Computed values

compound, symmetry, case, functional, result, experiment
monoclinic C2GeSn3, No. 8, -, PET-MAD-S 1.6 (machine-learned potential), highest Gamma-point phonon wavenumber of the calculated cell 571.0 cm^-1, -
tetragonal Cu2PbSe4Zn, No. 82, -, DFT (r2SCAN), lowest optical-branch frequency at the BZ center (negative for an imaginary mode) 58.23 cm^-1, -
Mg2SeTe, R-3m, -, AFQMC, cohesive energy E_c 3.280 eV per atom, -
rhombohedral cesium hydride (CsH), No. 160, -, BLYP, theoretical minimum direct band gap 2.599 eV, CsH (Fm-3m): band gap = 4.4 eV (at zero pressure)
Ca2CdIBr5, Cm, +2.4% uniaxial strain along [010], HSE06+D3(BJ), theoretical minimum direct band gap 3.984 eV; E_strained − E_unstrained 2.021 meV per atom; uniaxial tensile stress (negative in compression) 0.845 GPa, -
tetragonal CdPRb, No. 129, -, PET-OMat-S+D3(BJ) (machine-learned potential), G_H 17.15 GPa; Young's modulus E in the Hill approximation 43.06 GPa; elastic tensor component C11 63.52 GPa; elastic tensor component C12 13.12 GPa; elastic tensor component C13 16.52 GPa; elastic tensor component C33 46.26 GPa, -
orthorhombic Au2Mn, No. 71, at the lattice parameters of MnPt2, DFT (r2SCAN), nearest-neighbor distance averaged over all atoms 2.716 Å; mean bond length between the Au site and its 12 nearest neighbours 2.782 Å, -
orthorhombic BeHgS2, No. 26, -, mBJ, reciprocal of the direction-averaged inverse hole effective mass 0.715 mₑ, -